Ga₃AlGe₄O₁₄ (space group P1, No. 1) | r²SCAN | calculated bandgap: 3.65 eV
Ga4Al6P5Sb5 (space group Cm) | HSE06 | calculated largest eigenvalue gap in the neighborhood of the Fermi level: 0.646 eV | calculated energy separation between the highest filled and lowest empty states: 0.646 eV
Mg2CdTe3 (space group Cc), (010) surface, 13.7 Å film | LDA | calculated lowest direct bandgap: 1.898 eV
PaP₂ (space group P4/nmm, No. 129), neutral vacant phosphorus site (8-fold site), 24-atom cell | rMS-RPBEl | density of electronic states g(E) within roughly 0.4 eV on either side of the Fermi level: 0.823 states/eV per atom
AgMgRbTe₂(100) (space group I4̄m2, No. 119), 11.2 Å film | HISS+SOC | ionization potential (IP): 4.44 eV
cubic TiSrO₃, neutral antisite titanium on the strontium sublattice, 40-atom cell | GGA-PBEsol (remark: doubtful: the cell's symmetry or starting geometry may have kept it from a lower structure) | net μ_spin per cell: 1.992 Bohr magnetons | maximum site-projected spin moment: 1.416 Bohr magnetons
InHgCl (space group I4/mmm, No. 139) | LDA | density of electronic states g(E) within roughly 0.4 eV on either side of the Fermi level: 0.102 states/eV per atom
V6Mo5In (space group Immm) | r2SCAN+rVV10 | density of electronic states g(E) within roughly 0.4 eV on either side of the Fermi level: 0.760 states/eV per atom